Simulation summary

When Ga interstitial in a-Si2N2O (total charge +1, sample mean over the set of cells) is calculated with r2SCAN+rVV10 on r2SCAN geometries (remark: not checked against measurements; a learned potential made the glass; the guest binds to a flaw of the glass in some cells), the barrier to migrate 10 Å from its lowest site is 2.94 eV.
When an extra K atom in hydrogenated amorphous silicon carbonitride (SiCN:H) with 21% H (charge 0, mean over cells) is calculated with HSE06 on r2SCAN geometries (remark: not checked against measurements; the glass is a bond-switching model; charge or spin leaves the guest in some cells; the guest binds to a flaw of the glass in some cells; a lower path may be missing), the barrier to migrate 10 Å from its lowest site is 2.73 eV.
We ran DFT (r2SCAN) on magnesium interstitial in hydrogenated silicon nitride glass (SiN:H), 20 at.% hydrogen (total charge 0, sample mean over the set of cells) (remark: not checked against measurements; the glass is a bond-switching model; the guest binds to a flaw of the glass in some cells; a lower path may be missing) and found that its barrier to migrate 10 Å from its lowest site is 3.02 eV.
When K interstitial in a-SrTiO3 (total charge +1, sample mean over the set of cells) is calculated with PBEsol on r2SCAN geometries (remark: not checked against measurements; a learned potential made the glass; a lower path may be missing), the barrier to migrate 10 Å from its lowest site is 1.93 eV.
When a-SiO2 with one OH per six Si and one extra K atom (total charge +1, sample mean over the set of cells) is calculated with DD-PBE0 on r2SCAN geometries (remark: not checked against measurements; the glass is a bond-switching model), the barrier to migrate 10 Å from its lowest site is 0.89 eV.
When Al interstitial in a-GeO2 (total charge +1, sample mean over the set of cells) is calculated with DFT (r2SCAN) (remark: not checked against measurements; a learned potential made the glass; a lower path may be missing), the barrier to migrate 10 Å from its lowest site is 3.74 eV.
When an isolated Ru atom dissolved in borosilicate glass (B/Si = 4/15) (total charge +1, sample mean over the set of cells) is calculated with DFT (r2SCAN) (remark: not checked against measurements; the glass is a bond-switching model), the barrier to migrate 10 Å from its lowest site is 0.43 eV.
When an extra Na atom in amorphous Al2O3 (charge +1, mean over cells) is calculated with HSE06 on r2SCAN geometries (remark: not checked against measurements; a learned potential made the glass; a lower path may be missing), the barrier to migrate 10 Å from its lowest site is 2.81 eV.
When Zn interstitial in a-AlN (total charge 0, sample mean over the set of cells) is calculated with DFT (r2SCAN) (remark: not checked against measurements; a learned potential made the glass; a lower path may be missing; charge or spin leaves the guest in some cells), the barrier to migrate 10 Å from its lowest site is 3.05 eV.
When an extra La atom in amorphous Ga2O3 (charge +3, mean over cells) is calculated with r2SCAN+rVV10 on r2SCAN geometries (remark: not checked against measurements; a learned potential made the glass), the barrier to migrate 10 Å from its lowest site is 4.57 eV.
When an extra Ru atom in phosphosilicate glass with one P to eight Si (total charge 0, sample mean over the set of cells) is calculated with HSE06 on r2SCAN geometries (remark: not checked against measurements; the glass is a bond-switching model), the barrier to migrate 10 Å from its lowest site is 1.91 eV.
We ran PBEsol on r2SCAN geometries on Li interstitial in a-Si3N4 (total charge +1, sample mean over the set of cells) (remark: not checked against measurements; a learned potential made the glass; the guest binds to a flaw of the glass in some cells) and found that its barrier to migrate 10 Å from its lowest site is 2.14 eV.
When Cu interstitial in hydrogenated amorphous silicon carbonitride (a-SiCN:H, 39 at.% H) (total charge +1, sample mean over the set of cells) is calculated with DFT (r2SCAN) (remark: not checked against measurements; the glass is a bond-switching model), the barrier to migrate 10 Å from its lowest site is 1.39 eV.
When lithium interstitial in hydrogenated silicon nitride glass (SiN:H), 20 at.% hydrogen (total charge 0, sample mean over the set of cells) is calculated with HSE06 on r2SCAN geometries (remark: not checked against measurements; the glass is a bond-switching model; charge or spin leaves the guest in some cells; the guest binds to a flaw of the glass in some cells), the barrier to migrate 10 Å from its lowest site is 1.16 eV.
When an extra magnesium atom in compacted amorphous SiO2 (total charge +2, sample mean over the set of cells) is calculated with r2SCAN+rVV10 on r2SCAN geometries (remark: not checked against measurements; the glass is a bond-switching model), the barrier to migrate 10 Å from its lowest site is 1.28 eV.
When Cu interstitial in a-Si2N2O (total charge +1, sample mean over the set of cells) is calculated with DFT (r2SCAN) (remark: not checked against measurements; a learned potential made the glass; the guest binds to a flaw of the glass in some cells), the barrier to migrate 10 Å from its lowest site is 1.84 eV.
We ran r2SCAN+rVV10 on r2SCAN geometries on an extra Rh atom in amorphous Si3N4 (charge 0, mean over cells) (remark: not checked against measurements; a learned potential made the glass; the guest binds to a flaw of the glass in some cells; a lower path may be missing) and found that its barrier to migrate 10 Å from its lowest site is 3.05 eV.
We ran r2SCAN+rVV10 on r2SCAN geometries on an extra Al atom in amorphous TeO2 (charge +3, mean over cells) (remark: not checked against measurements; a learned potential made the glass; a saddle is unconfirmed; a lower path may be missing) and found that its barrier to migrate 10 Å from its lowest site is 2.99 eV.
We ran DD-PBE0 on r2SCAN geometries on Sb interstitial in a-Al2O3 (total charge +1, sample mean over the set of cells) (remark: not checked against measurements; a learned potential made the glass; a lower path may be missing) and found that its barrier to migrate 10 Å from its lowest site is 4.57 eV.
When an extra Sr atom in hydrogenated amorphous silicon carbonitride (SiCN:H) with 39% H (charge 0, mean over cells) is calculated with PBEsol on r2SCAN geometries (remark: not checked against measurements; the glass is a bond-switching model; a lower path may be missing), the barrier to migrate 10 Å from its lowest site is 2.55 eV.
We ran PBEsol on r2SCAN geometries on an extra Ru atom in amorphous Zn2SiO4 (charge +2, mean over cells) (remark: not checked against measurements; a learned potential made the glass; a lower path may be missing) and found that its barrier to migrate 10 Å from its lowest site is 3.08 eV.
When a single In interstitial in low-density amorphous SiO2 (total charge +1, sample mean over the set of cells) is calculated with r2SCAN+rVV10 on r2SCAN geometries (remark: not checked against measurements; the glass is a bond-switching model), the barrier to migrate 10 Å from its lowest site is 0.35 eV.
We ran PBEsol on r2SCAN geometries on an extra Ru atom in organosilicate glass (SiCOH) with two methyl groups to three Si (charge 0, mean over cells) (remark: not checked against measurements; the glass is a bond-switching model; a saddle is unconfirmed; a lower path may be missing) and found that its barrier to migrate 10 Å from its lowest site is 3.25 eV.
We ran DD-PBE0 on r2SCAN geometries on interstitial Ca in amorphous SiBCN containing 8% H (total charge 0, sample mean over the set of cells) (remark: not checked against measurements; the glass is a bond-switching model; the guest binds to a flaw of the glass in some cells; a lower path may be missing) and found that its barrier to migrate 10 Å from its lowest site is 2.67 eV.
We ran r2SCAN+rVV10 on r2SCAN geometries on Rb interstitial in a-InGaZnO4 (total charge +1, sample mean over the set of cells) (remark: not checked against measurements; a learned potential made the glass; a lower path may be missing) and found that its barrier to migrate 10 Å from its lowest site is 3.72 eV.
We ran PBEsol on r2SCAN geometries on La interstitial in a-La2O3 (total charge +3, sample mean over the set of cells) (remark: not checked against measurements; a learned potential made the glass; a saddle is unconfirmed; may be too low, as a lower state was found; a lower path may be missing) and found that its barrier to migrate 10 Å from its lowest site is 5.36 eV.
We ran PBEsol on r2SCAN geometries on germanium interstitial in hydrogenated silicon nitride glass (SiN:H), 20 at.% hydrogen (total charge 0, sample mean over the set of cells) (remark: not checked against measurements; the glass is a bond-switching model; a lower path may be missing; the guest binds to a flaw of the glass in some cells) and found that its barrier to migrate 10 Å from its lowest site is 2.58 eV.
We ran DD-PBE0 on r2SCAN geometries on barium interstitial in hydrogenated silicon nitride glass (SiN:H), 20 at.% hydrogen (total charge 0, sample mean over the set of cells) (remark: not checked against measurements; the glass is a bond-switching model; a lower path may be missing; may be too low, as a lower state was found) and found that its barrier to migrate 10 Å from its lowest site is 4.05 eV.
We ran DFT (r2SCAN) on Ru interstitial in a-HfO2 (total charge +2, sample mean over the set of cells) (remark: not checked against measurements; a learned potential made the glass; a lower path may be missing; a saddle is unconfirmed; an electronic state is unsure) and found that its barrier to migrate 10 Å from its lowest site is 3.46 eV.
We ran DD-PBE0 on r2SCAN geometries on an isolated Ga atom dissolved in borosilicate glass (B/Si = 4/15) (total charge +1, sample mean over the set of cells) (remark: not checked against measurements; the glass is a bond-switching model; a lower path may be missing) and found that its barrier to migrate 10 Å from its lowest site is 0.72 eV.
When Mo interstitial in a-In2O3 (total charge +6, sample mean over the set of cells) is calculated with DFT (r2SCAN) (remark: not checked against measurements; a learned potential made the glass; a saddle is unconfirmed; a lower path may be missing), the barrier to migrate 10 Å from its lowest site is 5.44 eV.
We ran DFT (r2SCAN) on Co interstitial in a-TiO2 (total charge +3, sample mean over the set of cells) (remark: not checked against measurements; a learned potential made the glass; an electronic state is unsure) and found that its barrier to migrate 10 Å from its lowest site is 2.09 eV.